Computed values

r²SCAN on HSE06 geometries run on monoclinic hafnium(IV) oxide in P2_1/c, S_O-Lu_Hf, q = 0, S = 1/2, 3-fold coordinated O site with a mean Hf–O distance of 2.08 Å, approximate C1 symmetry (remark: this charge is never the stable one) finished: total spin-up minus spin-down population of the Hf atoms = 0.00 electrons, total spin-up minus spin-down population of the Lu atoms = 0.02 electrons, total spin-up minus spin-down population of the O atoms = 0.44 electrons, total spin-up minus spin-down population of the S atoms = 0.54 electrons
DD-PBE0 on HSE06 geometries run on ordered Hf0.5Zr0.5O2 in Pc, Y_Hf, ferroelectric orthorhombic phase with alternating (001) planes of Hf and Zr, q = 0, S = 1/2, near-C1 symmetry (remark: a lower, rearranged state exists; the defect's images may have set the spin's place) finished: total spin-up minus spin-down population of the Hf atoms = -0.03 electrons, total spin-up minus spin-down population of the O atoms = 1.04 electrons, total spin-up minus spin-down population of the Y atoms = 0.00 electrons, total spin-up minus spin-down population of the Zr atoms = -0.01 electrons
DD-PBE0 on HSE06 geometries run on zircon-type hafnium(IV) silicate, Mn_Hf, spin-3/2 center with charge 0 and roughly C_2v symmetry finished: total spin-up minus spin-down population of the Hf atoms = 0.01 electrons, total spin-up minus spin-down population of the Mn atoms = 3.16 electrons, total spin-up minus spin-down population of the O atoms = -0.18 electrons, total spin-up minus spin-down population of the Si atoms = 0.01 electrons